Calculated properties

Task: estimate the RPBE on r2SCAN geometries result for K migration by the vacancy mechanism in ScAl (Pm-3m) (on Al's site, paired with a vacancy of Al, rich limits set by the pure elements or spontaneous vacancies, ignoring other compounds) (remark: the same calculation in r2SCAN missed its lab check; the whole cell distorts, so it may depend on the cell's size; diffusion in real samples may be far faster).
Answer: activation energy of diffusion with equilibrium vacancies (Sc-rich) 2.45 eV and activation energy of diffusion with equilibrium vacancies (Al-rich) 3.31 eV

Q: What does a mean-field microkinetic model on rev-vdW-DF2 (worse than guessing on published processes) give for thermal ALD of Mo on Mo(111) using Cp2MoH2 followed by O2 (doses: 10 Pa for 2 s then 100 Pa for 10 s, with 5 s purges) (remark: this model missed its lab check; the growth of metal is probably false, as such processes give oxides; the precursor already loosens a ligand as it lands; the model has no sink for the precursor's carbon, so any that stays limits growth; saturation is unsure, as dense layers rebuild the surface; rests on which adsorbates are assumed to crowd each other; the precursor may go on decomposing, so the real window may end far lower; the film may be impure)?
A: The lowest temperature of the ALD window (scanned from 50 to 400 °C) is 300 °C.

Task: estimate the optB88-vdW//rev-vdW-DF2 result for RuCl2(CO)3 adsorbed on Ru(0001) already carrying 10.1 O adatoms per square nanometre (supercell area of 1.59 nm²) (remark: the same calculation in rev-vdW-DF2 missed its lab check on clean surfaces).
Answer: adsorption energy (negative if bound) -2.67 eV

Q: What does optB88-vdW on rev-vdW-DF2 geometries give for an ordered monolayer of the amine C8H19N (R-NH2 → RNH2*, R = octyl) on bare AlN(10-10) (2.59 molecules per nm², 2 per cell) (remark: this kind of calculation missed its lab check; such changes were mostly too negative; protons moved, so the layer isn't quite the equation's product)?
A: The change in work function on coating (the step in the vacuum level, with no band bending) is -0.94 eV.

Task: estimate the PBE0-D3(BJ) on r2SCAN+rVV10 geometries result for the reaction Si-O + NH3 → Si-NH2 + H-O of one molecule with one Si-O bond in amorphous Zn2SiO4 (mean over 3 typical bonds) (remark: the same calculation in r2SCAN+rVV10 missed its lab check on reaction energies; a learned potential made the glass; the search is unsure in glasses with a metal; at some sites the attacked bond doesn't fully break).
Answer: reaction energy (from the free gas and the empty glass, negative if favourable) 1.36 eV

Task: estimate the LC-ωPBE-D3(BJ)/SMD//B3LYP-D4 result for NH4⁺-assisted Si–Ge cleavage by aqueous HF2⁻ in the SiH(GeH3)(OH)-GeH3 model of SiGe (associative mechanism, 3 additional explicit waters, preformed etchant complex at 1 mol/L) (remark: this method missed its lab check; the change with temperature is unreliable; ωB97M-V's barriers for Ge and SiGe are far above those from measured etch rates).
Answer: log10 of the Eyring rate per bond in s⁻¹ (80 °C, 1 mol/L of preassociated etchant) 0.4

Task: estimate the r2SCAN+rVV10 result for the reaction MoCl5 → MoCl4* + Cl* (dissociative adsorption) on pristine Co(0001) surface (0.84 nm² supercell) (remark: this method missed its lab check on barriers; a higher saddle may lie on the way; a lower path may exist; the saddle covers only a later part of the step; the saddle covers only part of the step; the saddle may be that of another motion).
Answer: reverse barrier 0.29 eV

Q: What does r²SCAN give for an O atom (bonded to 3 In and 1 Zn; 2.86 Å from the defect) at an O vacancy with one H 2.9 Å away (charge -1; as H on metal; the missing O was bonded to 2 In, 1 Ga and 1 Zn; the metals nearest to the vacant site are Ga at 1.6 Å, In at 1.9 Å, Zn at 2.3 Å, In at 2.3 Å and Zn at 3.0 Å) in amorphous indium gallium zinc oxide with an atomic ratio of In:Ga:Zn = 2:1:1 (remark: such values missed their lab check; a learned potential made the glass; it may ionize in a larger cell; metals trap two of the electrons, and in HSE06 such forms are almost never as stable as charge +1)?
A: The quadrupole coupling C_Q of ¹⁷O is -2.87 MHz and the field-gradient asymmetry η is 0.17.